Computed values

With r2SCAN, we obtain for the (010) surface of Cu2ZnSiTe3S in Cm an adsorption energy of whole H2 in r2SCAN of -0.08 eV.
With HSE06, we obtain for Ag$_{16}$Ge$_{7}$SiO$_{24}$ in P1 a volume of 14.6 Å³ per atom.